crystal  case  method  remark  net Ir growth per cycle (100 °C) [atoms/nm²]
thermal ALD of Ir on Ir(211) from IrF6, then B2H6  doses: 10 Pa for 2 s then 100 Pa for 10 s, with 5 s purges  a mean-field microkinetic model on rev-vdW-DF2 (worse than guessing on published processes)  this model missed its lab check; every site acts as a step edge in the model; saturation is unsure, as dense layers rebuild the surface; by-products leave only because the model's crowding weakens their binding; self-limited growth  6.2